DFT results

Within r2SCAN, monoclinic HfVW2O10 [Cm] is found to have an electronic density of states near the Fermi level (within about 0.4 eV) of 0.124 states/eV per atom, a near-EF spin polarization of 76.08 % and a max. atomic spin moment ms of 0.729 μ_B.

PtNiGe2 [Pm] (-2.4% biaxial strain in the (100) plane) was studied in r2SCAN, where its electronic density of states near the Fermi level (within about 0.4 eV) equals 0.322 states/eV per atom, its strain energy Es equals 13.71 meV per atom and its average in-plane normal stress (+ tensile, − compressive) equals -5.991 GPa.

Within PBEsol, RhCoRu2Ni2 [Cm] (at 4 GPa) is found to have an electronic density of states near the Fermi level (within about 0.4 eV) of 1.417 states/eV per atom, a near-EF spin polarization of -6.82 % and a max. atomic spin moment ms of 1.313 μ_B.

trigonal Hf2MoSiC4 [P3m1] (P3m1 order with 40% unlike pairs) was studied in r2SCAN, where its electronic density of states near the Fermi level (within about 0.4 eV) equals 0.279 states/eV per atom.

monoclinic ordered Al3Te3.5Se0.5 [Pm] (at 1.5 GPa) was studied in r2SCAN+D3(BJ) (remark: doubtful: the average over energy may be far from the value at the Fermi level itself, and can even change the other way), where its electronic density of states near the Fermi level (within about 0.4 eV) equals 0.186 states/eV per atom.

Within HSE12s, Zr2WTi2C5 [R-3m] (at 8 GPa) is found to have an electronic density of states near the Fermi level (within about 0.4 eV) of 0.167 states/eV per atom.

Within HSE06, orthorhombic Y3Fe3Sn [Cmcm] is found to have an electronic density of states near the Fermi level (within about 0.4 eV) of 0.538 states/eV per atom, a near-EF spin polarization of -21.07 % and a max. atomic spin moment ms of 2.610 μ_B.

Within mTASK, Hf4CO2N [P4/mmm] (on the lattice of Ti4CO2N) is found to have an electronic density of states near the Fermi level (within about 0.4 eV) of 0.252 states/eV per atom.